Computed values

With DFT-PBE, we obtain for lithium silver niobium oxide (LiAgNb2O6) (R3) an energy of mixing from AgNbO3 and LiNbO3 in the R-3 structure of 18.61 meV/atom.